DFT results

α-lanthanum disulfide by r2SCAN shifted to the HSE06 gap => computed absorption threshold measured from the band-gap energy 1.37 eV, lowest photon energy with direct absorption coefficient α_dir ≥ 10 μm⁻¹ 2.78 eV, direct optical absorption coefficient α at λ = 589 nm 0.021 per μm, η_max of an ideal 0.5 μm thick solar cell (direct transitions only) 4.1 %